Simulation summary

1. K$_{2}$TeI$_{6}$ (space group P2$_{1}$/c), missing I atom (v$_{I}$), Wyckoff position 4e at (0.16, 0.0, 0.25): HSE06 transition level ε(+/0) measured from the VBM 1.09 eV, transition level ε(+/0) measured down from the CBM 1.08 eV, transition level ε(0/-) measured from the VBM 1.55 eV, transition level ε(0/-) measured down from the CBM 0.61 eV
2. Ba$_{2}$SrAs$_{4}$ (space group Fdd2), excess electron self-trapped as a small polaron: r2SCAN+rVV10 (remark: no self-trapped carrier was found) polaron stabilization energy 0.00 eV